{"compound": "rhombohedral RbClF2", "space_group": "R-3m, #166", "method": "PBEsol", "electron effective mass [m₀]": 1.33}
{"compound": "monoclinic Rb2Li2SiO4", "space_group": "C2/m, #12", "method": "PBEsol", "electron effective mass [m₀]": 0.37}
{"compound": "monoclinic K2ThCl4IBr", "space_group": "Cm, #8", "method": "r2SCAN", "remark": "doubtful", "electron effective mass [m₀]": 8.71}
{"compound": "Cs2KRbPt2C4", "space_group": "Cm", "method": "PBEsol", "remark": "doubtful", "electron effective mass [m₀]": 0.32}
{"compound": "orthorhombic CsRb4I5", "space_group": "Immm, #71", "method": "PBEsol", "electron effective mass [m₀]": 0.33}
{"compound": "Zn4AlGa3O10", "space_group": "Fmm2", "method": "PBEsol", "electron effective mass [m₀]": 0.21}
{"compound": "monoclinic CdZn2STeSe", "space_group": "C2, #5", "method": "r2SCAN", "electron effective mass [m₀]": 0.13}
{"compound": "rhombohedral CsLuO2", "space_group": "R-3m, #166", "method": "SG4", "electron effective mass [m₀]": 0.43}
{"compound": "CaAl2SnO6", "space_group": "R3", "method": "LDA", "electron effective mass [m₀]": 0.40}
{"compound": "CuHg2AlTeS3", "space_group": "P1", "method": "BEEF-vdW", "remark": "doubtful: the gap is so narrow that the bands may be inverted", "electron effective mass [m₀]": 0.08}
{"compound": "trigonal Ca2CN2F2", "space_group": "P-3m1, #164", "method": "r2SCAN", "electron effective mass [m₀]": 0.64}
{"compound": "rhombohedral CdAl4As4Te", "space_group": "R3m, #160", "method": "HSE06", "electron effective mass [m₀]": 0.33}
{"compound": "tetragonal Sr2ZnSe2F2", "space_group": "P-4m2, #115", "method": "LDA", "electron effective mass [m₀]": 0.26}
{"compound": "orthorhombic Cd2HfO4", "space_group": "Cmmm, #65", "method": "r2SCAN", "electron effective mass [m₀]": 0.28}
{"compound": "hexagonal KLiSe", "space_group": "P-6m2, #187", "method": "PBEsol", "electron effective mass [m₀]": 0.28}
{"compound": "rhombohedral ScIn2AlN4", "space_group": "R3m, #160", "method": "r2SCAN", "electron effective mass [m₀]": 0.43}
{"compound": "triclinic KAuSe2O8", "space_group": "P-1, #2", "method": "PBEsol", "remark": "doubtful", "electron effective mass [m₀]": 4.39}
{"compound": "orthorhombic Ba2Sr2Li3AgAs4", "space_group": "Imm2, #44", "method": "r2SCAN", "remark": "doubtful", "electron effective mass [m₀]": 0.38}
{"compound": "rhombohedral Na6B2AsP3", "space_group": "R3, #146", "method": "mBJ", "electron effective mass [m₀]": 0.72}
{"compound": "Lu2Ge2O7", "space_group": "C2/m", "method": "SCAN+rVV10", "electron effective mass [m₀]": 0.40}
{"compound": "trigonal SnPt3S6Se2", "space_group": "P3m1, #156", "method": "HSE06+D3(BJ)", "electron effective mass [m₀]": 0.61}
{"compound": "ZnAlAsS", "space_group": "R3m", "method": "PBEsol", "electron effective mass [m₀]": 0.16}
{"compound": "In2TeS4", "space_group": "C2/m", "method": "r²SCAN+D3(BJ)", "electron effective mass [m₀]": 0.34}
{"compound": "tetragonal Fr2AgSbBr2Cl4", "space_group": "I4/mmm, #139", "method": "TM", "electron effective mass [m₀]": 0.34}
{"compound": "NaAgF6", "space_group": "R-3", "method": "LDA", "remark": "doubtful", "electron effective mass [m₀]": 5.86}
{"compound": "tetragonal Li2ZnGeS4", "space_group": "I-42m, #121", "method": "TASK", "electron effective mass [m₀]": 0.52}
{"compound": "CsNaHgSe2", "space_group": "I-4m2", "method": "r2SCAN", "electron effective mass [m₀]": 0.18}
{"compound": "MgGa2GeN4", "space_group": "Pmm2", "method": "r²SCAN+D3(BJ)", "electron effective mass [m₀]": 0.20}
{"compound": "RbPbTlBr6", "space_group": "P312", "method": "r²SCAN+rVV10", "electron effective mass [m₀]": 0.86}
{"compound": "rhombohedral RbKO", "space_group": "R-3m, #166", "method": "AM05", "electron effective mass [m₀]": 0.39}
{"compound": "triclinic HgAsAlSeTe3", "space_group": "P1, #1", "method": "HSEsol", "remark": "doubtful", "electron effective mass [m₀]": 0.52}
{"compound": "orthorhombic Cu2CdSiS2Se2", "space_group": "Fmm2, #42", "method": "MS2", "electron effective mass [m₀]": 0.16}